Within RPBE, Ru at the W(001)/TiN(001) coincidence interface (A = 0.80 nm² per solute, coincidence lattice of 8:9 surface meshes, azimuthal rotation 45°, TiN strained by -0.2% and -0.2%) (remark: not checked against measurements; an idealized interface, with no sites tried inside the TiN) is found to have an E_seg at the most favorable segregation site, relative to a substitutional site in bulk W (negative if bound) of -1.67 eV.